| crystal | space group | case | method | remark | result | measured |
|---|---|---|---|---|---|---|
| Hf$_5$Se$_9$Te | P3m1 | (0001) in-plane biaxial strain of +1% | r²SCAN+D3(BJ) | - | ε$_{zz}$ (z normal to the (0001) plane) -0.457 % | - |
| Nb$_2$C | P-3m1 | (10-10) in-plane biaxial strain of +2.25% | TM | - | volume per atom 14.3 Å³ per atom | - |
| Y2MoCo2 | Immm | - | PET-OMat-S (machine-learned potential) | - | lowest optical-branch frequency at the BZ center (negative for an imaginary mode) 120.6 1/cm | - |
| Cr5Fe | Cmmm | - | PBEsol+DMFT | - | max. long-lived d moment (PM state) 1.542 Bohr magnetons; instantaneous d-shell moment (maximum over sites) 2.220 Bohr magnetons | - |
| C$_{11}$H$_{17}$NO$_3$ | P1 | - | TASK | - | calculated E$_g$ (direct) 5.260 eV | - |
| Zr$_2$Pd$_2$InP | I-42d | (100) in-plane biaxial strain of +0.75% | PBEsol | - | volume per atom 19.5 Å³ per atom | - |
| Fe$_5$Pt$_3$ | I-4m2 | - | PBEsol | - | magnetic moment 1.84 μB/atom | - |
| Bi$_3$InSe$_6$ | R-3m | R-3m ordering, 0% unlike pairs | rev-vdW-DF2 | - | formation enthalpy -0.41 eV/atom | - |
| VZrInAl | P4mm | - | MVS | - | density of states N(E) averaged over approximately E$_F$ ± 0.2 eV 0.673 states/eV per atom | - |
| Mg3In2Ga3 | Immm | - | SG4 | - | formation enthalpy -0.10 eV/atom | - |
| Ta$_6$Pt$_7$ | R-3m | - | r2SCAN | - | density of states N(E) averaged over approximately E$_F$ ± 0.4 eV 0.742 states/eV per atom; shear modulus (VRH average) 80.09 GPa; E$_{Hill}$ 218.1 GPa; elastic stiffness constant C$_{11}$ 467.9 GPa; elastic stiffness constant C$_{12}$ 191.9 GPa; elastic stiffness constant C$_{13}$ 145.9 GPa | - |
| CuGaClBr$_3$ | P1 | - | r2SCAN | - | calculated E$_g$ 2.18 eV | - |
| C$_6$H$_9$N$_5$Pd | P-1 | - | HSE06+D3(BJ) | - | m$_e$* 4.65 m₀ | - |
| Sc$_3$MoHf$_3$N$_8$ | R-3m | - | MACE-MPA-0 (machine-learned potential) | without LO-TO splitting | maximum zone-center phonon frequency (no LO-TO splitting) 576 1/cm | - |
| Hf$_2$Fe$_3$Ni$_4$ | C2/m | - | PBEsol | - | formation enthalpy -0.38 eV/atom | - |
| ZrScGa$_4$ | P6/mmm | - | PBEsol | - | volume per atom 17.0 Å³ per atom | - |
| NbC | Fm-3m | on the lattice of HfC | MACE-MPA-0 (machine-learned potential) | - | bulk modulus 194 GPa | unstrained NbC (Fm-3m): bulk modulus 296 GPa |
| AlBrI$_2$ | P-1 | - | PET-OMat-S+D3(BJ) (machine-learned potential) | - | volume per atom 38.5 Å³ per atom | - |
| Cd8Mg2SeSTe8 | P1 | at 1.5 GPa | Hartree-Fock | - | calculated E$_g$ 7.41 eV | - |
| Sc$_2$TeSe | R3m | R3m ordering, 55% unlike pairs | r2SCAN | - | volume per atom 22.9 Å³ per atom | - |
| BaCa4Bi2O2 | Pmm2 | - | PBEsol | doubtful: the gap is so narrow that the bands may be inverted | harmonic mean of the directional hole effective masses 0.159 m₀ | - |
| Zr3W2 | I4/mmm | +1.6% uniaxial strain along [001] | r2SCAN | - | mean ε$_{trans}$ -0.514 % | - |
| BaNiGe$_3$ | I4mm | - | MACE-MPA-0 (machine-learned potential) | - | formation enthalpy -0.45 eV/atom | - |
| C$_6$H$_4$Br$_2$O$_2$S | Pc | - | r²SCAN+D3(BJ)-ATM | - | harmonic mean of the directional hole effective masses 4.825 m₀ | - |